First-principles data

compound  space group  method  formation enthalpy [eV per atom]
TaNb3AsP3  Cm, monoclinic  DFT-PBE  -0.9